First-principles data

With transition-state theory on rev-vdW-DF2//r2SCAN+rVV10, we obtain for the etch step (*O)3Si(OH) + COF2(g) → (*O)3SiF + COF(OH)(g) (COF2 replacing OH) on a-SiO$_{2}$ surface, OH coverage 4.1 nm⁻² (Si site with initial Si–O bond lengths of 1.59, 1.61, 1.64 and 1.65 Å, cell area 1.45 nm²) (remark: r2SCAN+rVV10 missed its lab check on barriers; one patch of a glass that a learned potential made; one site of one small amorphous model; the surface is metastable, as it has a lower form) a log10 of the reaction rate per free site (s⁻¹) from the gas at 1 Torr and 25 °C of -14.9, a log10 of the reaction rate per free site (s⁻¹) from the gas at 1 Torr and 250 °C of -8.5, a log10 of the reaction rate per free site (s⁻¹) from the gas at 1 Torr and 600 °C of -4.9, a log10 k$_{ads}$→TS (s⁻¹) at 25 °C, adsorbed state as reactant of -9.7, a log10 k$_{ads}$→TS (s⁻¹) at 250 °C, adsorbed state as reactant of -0.8 and a log10 k$_{ads}$→TS (s⁻¹) at 600 °C, adsorbed state as reactant of 3.9.
Calculations on the reaction Si3H8(g) + H* → SiH3* + Si2H6(g) (exchange with a surface group; the molecule's Si atom gives one of its own H atoms to the leaving group, and takes the surface's) at a surface Si atom at a step's edge on stepped H-covered Si(001)-(2×1) with SB steps of the nonrebonded type (lateral cell area of 4.73 nm²) with transition-state theory on r2SCAN+rVV10 (remark: not checked against measurements) yield a log10 of the reaction rate per free site in s⁻¹ from the gas at 1 Torr and 400 °C of -9.1, a log10 of the reaction rate per free site in s⁻¹ from the gas at 1 Torr and 600 °C of -6.7, a log10 of the reaction rate per free site in s⁻¹ from the gas at 1 Torr and 800 °C of -5.1, a log10 of the reaction rate per free site in s⁻¹ from the gas at 1 Torr and 1000 °C of -4.0, a log10 k$_{ads}$→TS (k in s⁻¹) at 400 °C of 0.3 and a log10 k$_{ads}$→TS (k in s⁻¹) at 600 °C of 3.1.